Simulation summary

- Sc-Zr-Ni compound Sc3ZrNi2 (P4/mmm): WC density of electronic states g(E) within roughly 0.2 eV on either side of the Fermi level 1.105 states/eV per atom
- Sb3S4 (R-3m): rVV10 density of electronic states g(E) within roughly 0.2 eV on either side of the Fermi level 0.395 states/eV per atom